Computed values

[HSE06@PBE] tetragonal scheelite NaO₄I: theoretical minimum direct band gap = 3.956 eV
[HSE06@PBE] rhombohedral NaLiTaNbO₆ (R3, #146), +2.4% uniaxial strain parallel to [0001]: theoretical minimum direct band gap = 6.240 eV